Calculated properties

Calculations on Pt₂Ge (space group I4/mmm, tetragonal) with PET-OMAD-S (machine-learned potential) yield a second-order elastic constant C44 of 54.19 GPa, a Poisson's ratio (Voigt–Reuss–Hill average) of 0.370, an aggregate compressional wave velocity VP of 4.078 km/s, an isotropic aggregate VS of 1.850 km/s and a θD^el of 244.3 K.